Computed values

compound  space group  case  functional  remark  result
fcc Cu(111) / D022 Al3Ti(112) junction  -  stack given from the bottom upwards, 15:3 matched surface cells, coherency strain up to 2.2%, azimuthal misorientation 11° between successive crystals' close-packed rows  DFT-PBEsol  the same calculation in r2SCAN missed its lab check; an idealized interface  work of adhesion between lower Cu and upper Al₃Ti 2.97 J/m²
monolayer SnS₂ on monolayer HfS₂ in antiparallel AbC AcB stacking  -  anion positions in capital letters, lowest plane first, strained to remove the lattice mismatch  rev-vdW-DF2  not checked against measurements  valence band edge Ev relative to the vacuum above the top surface -6.581 eV; EC − E_vac,top -5.428 eV
CaHgPb  P63/mmc  r2SCAN structure  LAK  -  a-axis ρ₀λ figure of merit in the constant-mean-free-path approximation 20.0 ×10⁻¹⁶ Ω m²; ρ₀λ product along c (constant mean free path approximation) 29.2 ×10⁻¹⁶ Ω m²; ρλ (constant λ, from direction-averaged σ) 22.3 ×10⁻¹⁶ Ω m²
InCl₃ adsorbed on the bare (111) facet of Ir  -  undissociated, 0.98 molecules/nm²  r2SCAN+rVV10  this method missed its lab check; counts from the monomer, though the vapour can be largely dimers; at best metastable, as a reacted form is lower in r2SCAN+rVV10  binding energy to the surface (negative if bound) -2.86 eV